DFT results

r²SCAN predicts that H3Mn7Nb2Ta4 [R32] has a B_0 of 135 GPa.